formula; symmetry; functional; result; measured
calcium pyroniobate; Cmc2₁; r2SCAN; static k value 36; Ca2Nb2O7 (monoclinic, P21): static permittivity 45 (constant strain, 33 component)
Sn₃PS₄F₃; R3; r2SCAN; "Froehlich coupling parameter of the electron polaron 4.37; e⁻ polaron binding energy 132 meV; electron-polaron mass m_pol 4.6 m_e; dimensionless Fröhlich hole–phonon coupling constant 4.44; h⁺ polaron binding energy 134 meV; m* (hole polaron) 4.7 m_e"; -
tetragonal yttrium pyrogermanate; -; r2SCAN; "average linear thermal expansion coefficient at 300 K 4.1 ppm/K; linear thermal expansivity α averaged over the range 300–1000 K 5.3 ppm/K; αL (full QHA, 300 K) 4.1 ppm/K; thermodynamic Gruneisen parameter (300 K) 0.75; isochoric temperature derivative of pressure at 300 K 1.8 MPa/K; relative volume increase due to zero-point motion 0.57 % of volume"; -
HP-bismuth oxide; P31c; r2SCAN; theoretical band gap Eg 2.1 eV; Bi2O3 (phase not stated): band gap 2.8 eV (n-type)